Calculated properties

We ran r²SCAN+rVV10 on Ba2OS (R-3m, no. 166) and found that its mean atomic volume is 26.2 Å³/atom.